Calculated properties

At the r2SCAN meta-GGA level, TaHfInC (P-3m1) (on the lattice of TaNbInC) shows a mean NN distance of 2.391 Å and an average of the 3 shortest interatomic distances from the Hf site of 2.213 Å.

According to r2SCAN meta-GGA, Au2In3Sb (#160) has a formation energy of -0.20 eV per atom.

According to r2SCAN meta-GGA, AlB2N3 (Cmc21) (+2% biaxial strain in the (001) plane) has a mean atomic volume of 7.4 Å³/atom.

According to PET-MAD-S 1.6 (machine-learned potential), Na2SnGeI6 (#146) has a lowest optical phonon frequency at Γ (imaginary shown as negative) of 26.59 1/cm.

According to LAK, AuInS2 (#166) (remark: doubtful: it includes the strain energy of another functional's geometry) has a formation energy of -0.69 eV per atom.

According to EAM (force field), NiAuAl2 (#156) (remark: doubtful: it relaxed to a cell whose proportions differ from the given one's by over 8%) has a mean atomic volume of 15.7 Å³/atom.

According to DFT (PBEsol), YLu3Zr2P6 (#38) (remark: doubtful: it relaxed to a cell whose proportions differ from the given one's by over 8%) has a calculated E_gap of 0.00 eV.

At the DFT (PBEsol) level, Y6Al5InO18 (#8) shows a ⟨ε∞⟩ of 3.943 and a direction-averaged n(0) of 1.986.

According to r2SCAN meta-GGA, Ca2Pt3Sb (#166) has a 300 K lattice-scattering resistivity in the basal plane of 21.48 uOhm cm, a c-axis electron-phonon resistivity at 300 K of 7.901 uOhm cm, a λep of 0.302 and an electronic mean free path at T = 300 K of 11.14 nm.

At the HSE06 hybrid DFT level, Sc2In2YN5 (#166) shows a calculated E_gap of 1.73 eV.

At the DFT-LDA level, NaSe2F2 (C2/m) shows a lowest optical phonon frequency at Γ (imaginary shown as negative) of 50.46 1/cm.

According to r2SCAN meta-GGA, Ge4SSeTe2 (#160) (-1% biaxial strain in the (0001) plane) has a lattice parameter a of 3.985 Å, a c-axis length of 43.61 Å, a ρ of 5.454 g cm⁻³, a mean NN distance of 2.681 Å, a distance from germanium to the closest atom in its first coordination shell of 2.564 Å and a longest Ge–neighbour distance in the first coordination sphere of 3.318 Å.